tetragonal Cd4AuPt3 (P4/mmm) was studied in PET-OMAD-S (machine-learned potential), where its second-order elastic constant C44 equals 52.54 GPa, its Poisson's ratio from the Hill-averaged bulk and shear moduli equals 0.367, its longitudinal sound speed in the polycrystalline material equals 3.634 km s⁻¹, its speed of sound (shear waves, polycrystal) equals 1.667 km s⁻¹ and its θD^el equals 217.4 K.